Calculated properties

gaseous C7F8, name: octafluorotoluene by binary-encounter-Bethe (BEB) theory on G0W0 levels//ωB97X-D3(BJ) (remark: not checked against measurements) -> electron energy at the peak of the ionization cross section 108 eV
gaseous Fe(PF3)3, name: tris(trifluorophosphine)iron by binary-encounter-Bethe (BEB) theory on G0W0 levels//ωB97X-D3(BJ) (remark: not checked against measurements) -> peak total electron-impact ionization cross section 22.3 Å², electron energy at the peak of the ionization cross section 110 eV
AlN, C_Al, neutral charge state, spin S = 1/2, off-site relaxation of carbon by PBEsol (partly with r2SCAN force constants) + T-matrix (remark: not checked against measurements; leaves out scattering by the defect's spin or reorientation) -> lowest resonant phonon-scattering frequency (sharp or broad, from the scattering phase shifts) 6.2 THz
the gas-phase protolysis RuF5 + HBr → RuBrF4 + HF by transition-state theory with Eckart tunneling on r2SCAN-D4//ωB97X-D3(BJ) (remark: the same calculation in ωB97M-V missed its lab check on rates; in ωB97M-V at 300 °C it's limited by collisions, so only an upper bound; overstated, as the saddle lies below the reactants) -> log10 of the rate constant in cm³ molecule⁻¹ s⁻¹ (100 °C, high-pressure limit) -9.5, log10 of the rate constant in cm³ molecule⁻¹ s⁻¹ (200 °C, high-pressure limit) -9.5, log10 of the rate constant in cm³ molecule⁻¹ s⁻¹ (300 °C, high-pressure limit) -9.4, log10 of the rate constant in cm³ molecule⁻¹ s⁻¹ (400 °C, high-pressure limit) -9.4
InMe3 adsorbed on bare Si(111), with adatoms and rest atoms (2×2), associative (non-dissociative) adsorption at 0.65 nm⁻² by r2SCAN+rVV10 (remark: this method missed its lab check; at best metastable, as a reacted form is lower in r2SCAN+rVV10) -> adsorption energy (negative if bound) -1.07 eV
CdTe (space group F-43m), Sn on Cd's site at the Te core of the 30° Shockley partial, Burgers vector 1/6⟨112⟩, line along ⟨110⟩, glide plane (111), lowest core structure found, one defect per 18.5 Å of line by HSE06 on r2SCAN geometries (remark: the same calculation in r2SCAN missed its lab check in Si; includes the potential of a charged line, which depends on the cell) -> binding energy to the dislocation (positive if they attract, Fermi level 0.82 eV above the valence band) 0.94 eV, binding energy to the dislocation (positive if they attract, Fermi level 1.46 eV above the valence band) 0.42 eV
pristine (-111) facet of m-ZrO2, N atom (bonded to 2 C and Zr, and to Zr of the surface; one of 2 alike) of intact adsorbed Zr(NMe2)4, coverage 0.75 × 10¹⁴ cm⁻² by PBEsol ΔSCF on r2SCAN+rVV10 geometries (remark: its lab check passed, but had no case like this; at best metastable, as a reacted form is lower) -> core-level N 1s binding energy (from the vacuum level of the adsorbate-free surface, calibrated to one measured line) 402.80 eV
N on O's site near the interface of amorphous HfO2 on amorphous InGa3Zn2O8, 2.3 Å into the amorphous InGa3Zn2O8 from interface 1, at a site bonded to 2 Ga + 1 In by TASK (remark: one site in one model; a metastable level in HSE06; includes a wider rearrangement of the stack; not converged with the cell's size; the same calculation in HSE06 missed its lab check) -> transition level above valence band of amorphous InGa3Zn2O8 (+3/+2) 1.44 eV, transition level above valence band of amorphous InGa3Zn2O8 (+2/+1) 1.27 eV
GaAs, Mo_i migration, path: the lowest for long-range travel, charge 0 by r²SCAN (remark: a change of spin could lower the barrier; this method missed its lab check) -> lowest principal value of the saddle's elastic dipole less the ground state's orientation average (positive if it expands the crystal) 4.4 eV, middle principal value of the saddle's elastic dipole less the ground state's orientation average (positive if it expands the crystal) 9.9 eV, highest principal value of the saddle's elastic dipole less the ground state's orientation average (positive if it expands the crystal) 11.1 eV
cubic Y2O3 (space group Ia-3), H_i–F_O center, charge -1, spin 1/2, about C1 symmetry, nucleus: O with 4 Y at 2.22 to 2.30 Å, 4.05 Å from the atom with the most spin by PBEsol on HSE06 geometries -> isotropic ¹⁷O hyperfine coupling a -12.6 MHz, axial ¹⁷O hyperfine coupling b (A∥ = a + 2b) -2.94 MHz, net spin on the atom (in its Voronoi cell) 0.058 electrons
Au (space group Fm-3m), freestanding 1.19-nm-thick (111)-oriented thin film, 5-atomic-layer slab, ordered H adsorption on the top side at a coverage of 6.8 × 10¹⁴ atoms/cm² by r²SCAN (remark: the adsorbed layer is unstable against desorbing as molecules) -> relaxed interlayer spacing (layers 1 and 2 from the top) 2.492 Å, relaxed interlayer spacing (layers 2 and 3 from the top) 2.381 Å, relaxed interlayer spacing (layers 3 and 4 from the top) 2.370 Å
adsorbate-free Al(111), band of the skeletal bend at C bonded to O and Ru (mixed with the skeletal bend at Ru bonded to three Al and six C; the 3rd highest in wavenumber of 3 such; one mode per cell) at the reacting site after the step Ru(dmbd)(CO)3 → Ru(dmbd)(CO)2* + CO* (dmbd = 2,3-dimethylbutadiene), in-plane cell area of 1.1 nm² by r2SCAN+rVV10 (remark: such values missed their lab check in r2SCAN+rVV10; the product may have lower forms) -> harmonic wavenumber 396 cm-1
antiferrodistortive SrTiO3, Cr_Ti, N↑ − N↓ equivalent to 2 μB at q = 0 and 3 μB at q = -1 by HISS (remark: depends on the cell's size; may include a distortion of the host itself) -> mass-weighted displacement ΔQ between the charge states (0/-1) 2.32 amu^½ Å, largest displacement of an atom between the charge states (0/-1) 0.16 Å
NiAl (space group Pm-3m), randomly distributed Re_Ni substitutional defects, 11.8 defects per 100 lattice sites, i.e. 24% of the Ni sublattice by PBEsol -> shortest distance from Re to the nearest Re 2.50 Å, shortest distance from Re to the nearest Ni 2.82 Å, shortest distance from Re to the nearest Al 2.48 Å, shortest distance from Ni to the nearest Ni 2.74 Å, shortest distance from Ni to the nearest Al 2.37 Å, shortest distance from Al to the nearest Al 2.72 Å
amorphous Al2O3 on an amorphous InGaZnO4 substrate, model's 3 O atoms bonded to two Al and one Ga in the amorphous Al2O3 in a stack by PBEsol on HSE06 geometries (remark: atoms' shifts narrowly missed their lab check; one small model of the interface) -> mean initial-state O 1s binding-energy shift (relative to the mean line inside the amorphous Al2O3) 0.01 eV, lowest initial-state O 1s binding-energy shift (relative to the mean line inside the amorphous Al2O3) -0.46 eV, highest initial-state O 1s binding-energy shift (relative to the mean line inside the amorphous Al2O3) 0.74 eV
amorphous Na2Si2O5, reaction Na-O + HF → Na-F + H-O of one molecule with one Na-O bond, at one 2.55 Å bond picked for a low transition state, with the attacked Na bonded to 5 O, and the leaving O to 1 Si and 3 Na at angles of 84°, 89° and 161° to the bond, in the product by r2SCAN+rVV10 (remark: a learned potential made the glass; other bonds change too; the molecule falls apart with no barrier; the attacked bond doesn't fully break) -> Bader charge of the attacked Na 0.88 e, Bader charge of the leaving O -1.53 e, Bader charge of the molecule's F -0.85 e, Bader charge of the transferred H 0.69 e
gaseous Se(tBu)2, name: bis(tert-butyl)selenium by PBE0-D3(BJ)//ωB97X-D3(BJ) (remark: not checked against measurements; the ion is at best metastable) -> adiabatic electron affinity (the anion is in loosely held pieces) -0.15 eV, anion vertical detachment energy (the anion is in loosely held pieces) 1.99 eV
non-crystalline In–Ga–Zn oxide with [In]:[Ga]:[Zn] = 1:3:6, O atom (bonded to 1 Ga and 2 Zn; 3.31 Å from the defect) at an O vacancy with one H 4.2 Å away (charge -1; as H on metal; the missing O was bonded to 1 Ga and 3 Zn; the metals nearest to the vacant site are Zn at 1.4 Å, Zn at 1.4 Å, Zn at 1.6 Å, Zn at 3.4 Å and Zn at 3.4 Å) by r²SCAN (remark: not checked against measurements; a learned potential made the glass; metals trap two of the electrons, and in HSE06 such forms are almost never as stable as charge +1; without the cell's charged background, about 0.2 eV higher per unit of positive charge; with the core hole its sign may differ) -> initial-state O 1s binding-energy shift (relative to its element's mean in the defect-free film) -0.09 eV, initial-state O 1s binding-energy shift (relative to the same atom without the defect) -0.14 eV
H2PO4⁻-induced Si–O scission of Si(NH2)3-OSiH3 (SiON cluster model) in water, 3 added explicit waters, c(etchant) = 1 mol/L, associative path instead of the lowest path located by PBE0-D3(BJ)/SMD//B3LYP-D4 (remark: this method missed its lab check) -> Gibbs energy barrier at 25 °C (largest rise from the reactants or any minimum reached first) 93.7 kJ/mol
bilayer PtS2 in antiparallel alignment as it slides from the AbC AcB to the AbC BaC configuration, biaxial strain of -2%, stacking sequence read from the bottom up, capital letters denote anions by rev-vdW-DF2 (remark: not checked against measurements) -> peak interlayer shear stress 541 MPa
amorphous In-Zn oxide (In:Zn = 5:1), O atom (bonded to 3 In and 1 Zn at 2.01 to 2.31 Å), defect-free, quenched sample 3 by LAK on r2SCAN geometries (remark: such values missed their lab check; a learned potential made the glass) -> quadrupole coupling C_Q of ¹⁷O -1.73 MHz
C_O defect near the interface between amorphous HfO2 and the amorphous In2O3 beneath it, z = 6.4 Å into amorphous In2O3, with z = 0 at interface 1 by TASK (remark: one site in one model; one charge is only metastable; includes a wider rearrangement of the stack; an unsure charge correction; its depth differs with its charge; the same calculation in HSE06 missed its lab check) -> transition level above valence band of amorphous In2O3 (+6/+5) 5.23 eV, transition level above valence band of amorphous In2O3 (+6/+4) 2.98 eV
Ge(111)–Cl (one Cl per surface Ge) after uptake of 2.4 O per nm², removal of one surface atom as GeO(g), surface area of 1.25 nm² per cell by r2SCAN+rVV10 (remark: not checked against measurements; a rebuilt layer, which a real surface needn't reach; an upper bound) -> removal energy (at the easiest site found, with any ligands taken from the surface) 2.58 eV
H transfer from adsorbed H2O2 to the surface, leaving adsorbed OOH, on Ir(111) already bearing 1.9 MeCp ligands per square nanometer, in-plane cell area 1.61 nm² by RPBE//rev-vdW-DF2 (remark: any barrier to entering the layer is left out) -> energy of the transition state relative to the gas-phase reactant 0.50 eV